Crystal  Case  Functional  Remark  out-of-plane IR intensity per cell [km/mol]
α-cristobalite SiO2(101) surface with 4.9 single silanol groups per nm²  band of the symmetric C-H stretch of CH3 bonded to Hf (one mode per cell) at the reacting site after the step O-H* + Hf(MeCp)2Me(OMe) → O-Hf(MeCp)2Me* + MeOH, 1.6 nm² cell  r2SCAN+rVV10  not checked against measurements; the product may have lower forms  3.8
β-Si3N4(0001) with 6.0 NH2 and 6.0 NH per nm²  band of the rock of NH2 bonded to Si (the lower in wavenumber of 2 such; 2 modes per cell) at the reacting site after the step N-H* + MoF6 → N-MoF5* + HF, 1.5 nm² cell  rev-vdW-DF2  not checked against measurements; other bonds also changed, which the equation doesn't show; the product may have lower forms  0.6
otherwise H-covered Si(111)  band of the antisymmetric Ge-H stretch of GeH3 bonded to Si (4 modes per cell) at the reacting site after the step Ge2H6(g) → GeH3* + GeH3* (at two neighbouring top atoms (bare Si and bare Si)), 1.2 nm² cell  rev-vdW-DF2  not checked against measurements; the product may have lower forms  1.6
amorphous InGaZnO4 with a surface OH density of 6.9 nm⁻²  band of the bend of OH bonded to Ga and In (the 5th highest in wavenumber of 5 such; one mode per cell) at the reacting site after the step O-SiH2(NEt2)* + H2O → O-SiH2(OH)* + HNEt2 (earlier: SiH2(NEt2)2 binds at O-H and loses NEt2 as HNEt2), 1.2 nm² cell  rev-vdW-DF2  not checked against measurements; one small patch, and a learned potential made the glass; the product may have lower forms  13